{"formula": "wurtzite aluminum nitride", "sg": "P63mc", "case": "B_Al–N_i center, charge 0, spin 1/2, about Cs symmetry, nucleus: Al with 4 N at 1.88 to 1.91 Å, 4.21 Å from the atom with the most spin, mean of 2 alike", "xc": "PBEsol on HSE06 geometries", "²⁷Al quadrupolar coupling constant [MHz]": 1.64, "∫(ρ↑ − ρ↓) dV over the atom's Voronoi cell [electrons]": 0.004}
{"formula": "theta-alumina", "case": "Va_O–Va_O center, charge +1, spin 1/2, on the O site with 3 Al at a mean 1.83 Å and the O site with 3 Al at a mean 1.79 Å, about C1 symmetry, nucleus: Al with 3 O at 1.77 to 1.82 Å, 2.62 Å from the atom with the most spin", "xc": "HSE06", "remark": "this charge is never the stable one", "²⁷Al quadrupolar coupling constant [MHz]": 9.87, "asymmetry parameter of the electric-field-gradient (EFG) tensor": 0.13, "∫(ρ↑ − ρ↓) dV over the atom's Voronoi cell [electrons]": 0.082, "site-projected net spin of s character (PAW sphere) [electrons]": 0.014, "PAW-sphere p spin population of the atom [electrons]": 0.016, "N_d↑ − N_d↓ in the atom's PAW sphere [electrons]": 0.001}